Computed values

With DFT-r2SCAN, we obtain for Pb2HgSnSe4 (P2/m) a theoretical density of 7.956 g/cc, an average distance from each atom to its closest neighbor of 2.978 Å, a unit cell dimension a of 7.381 Å, a unit cell dimension b of 4.263 Å, a c lattice constant of 7.408 Å and an angle β between the conventional lattice vectors a and c of 110.0 degrees.
Calculations on MoOBrCl3 (P1) with r2SCAN+rVV10 yield a theoretical density of 3.482 g/cc, an average distance from each atom to its closest neighbor of 2.124 Å, a unit cell dimension a of 6.257 Å, a unit cell dimension b of 6.362 Å, a c lattice constant of 7.947 Å and a nearest-neighbor distance averaged over Br atoms of 2.451 Å.
Calculations on La4Po3Te (Pm-3m) with DFT-r2SCAN yield a theoretical density of 7.535 g/cc, an average distance from each atom to its closest neighbor of 3.305 Å, a unit cell dimension a of 6.609 Å, an avg. distance from Po to its 6 NNs of 3.305 Å and an avg. distance from Te to its 6 NNs of 3.305 Å.
With DFT-r2SCAN, we obtain for SnPb3HgSe5 (Cm) a theoretical density of 7.853 g/cc, a unit cell dimension b of 4.255 Å, a c lattice constant of 10.51 Å and an avg. distance from Pb to its 6 NNs of 3.083 Å.
With DFT-r2SCAN, we obtain for InAl3P2SbAs (Cm) a theoretical density of 3.874 g/cc, an average distance from each atom to its closest neighbor of 2.435 Å, a unit cell dimension a of 13.53 Å, a unit cell dimension b of 4.102 Å, a c lattice constant of 7.126 Å and an angle β between the conventional lattice vectors a and c of 99.98 degrees.
With DFT-r2SCAN, we obtain for MoCo3Ge4 (R3) a theoretical density of 8.776 g/cc, an average distance from each atom to its closest neighbor of 2.399 Å, a unit cell dimension a of 6.692 Å, a c lattice constant of 8.245 Å and an avg. distance from Ge to its 13 NNs of 2.728 Å.
Calculations on Fe13CoIr2 (P4/mmm) with DFT-r2SCAN yield a theoretical density of 10.01 g/cc, an average distance from each atom to its closest neighbor of 2.481 Å, a unit cell dimension a of 5.794 Å, a c lattice constant of 5.780 Å, an avg. distance from Ir to its 8 NNs of 2.554 Å and an avg. distance from Co to its 8 NNs of 2.455 Å.
Calculations on Bi5As3Te6 (Pm) with DFT-PBEsol yield a theoretical density of 7.858 g/cc, an average distance from each atom to its closest neighbor of 2.905 Å, a unit cell dimension a of 7.430 Å, a unit cell dimension b of 4.281 Å, a c lattice constant of 13.76 Å and an angle β between the conventional lattice vectors a and c of 100.6 degrees.
Calculations on Ag7AuGa2Sb (Cm) with DFT-PBEsol yield a theoretical density of 10.63 g/cc, an average distance from each atom to its closest neighbor of 2.781 Å, a unit cell dimension a of 14.65 Å, a unit cell dimension b of 4.068 Å, a c lattice constant of 6.647 Å and an angle β between the conventional lattice vectors a and c of 106.9 degrees.
Calculations on Cs2MgCdSbAs (I212121) with DFT-r2SCAN yield a theoretical density of 4.830 g/cc, an average distance from each atom to its closest neighbor of 3.118 Å, a unit cell dimension a of 6.777 Å, a unit cell dimension b of 6.805 Å, a c lattice constant of 17.87 Å and an avg. distance from As to its 4 NNs of 2.784 Å.
With r2SCAN+D3(BJ), we obtain for ordered SnTe1.5S0.5 (Fmm2) a theoretical density of 5.283 g/cc, an average distance from each atom to its closest neighbor of 2.613 Å, a unit cell dimension a of 8.255 Å, a unit cell dimension b of 8.261 Å, a c lattice constant of 24.05 Å and an avg. distance from S to its 2 NNs of 2.455 Å.
With DFT-PBEsol, we obtain for YScAlInN4 (Cm) a theoretical density of 5.923 g/cc, an average distance from each atom to its closest neighbor of 2.187 Å, a unit cell dimension a of 10.67 Å, a unit cell dimension b of 3.208 Å, a c lattice constant of 5.509 Å and an angle β between the conventional lattice vectors a and c of 99.45 degrees.